DFT results

| Crystal | Space group | Case | Theory | Average volume per atom [Å³/atom] |
|---|---|---|---|---|
| HfOS | No. 198 | +1.5% isotropic strain within the (001) plane | PET-MAD-S 1.6+D3(BJ) (machine-learned potential) | 15.3 |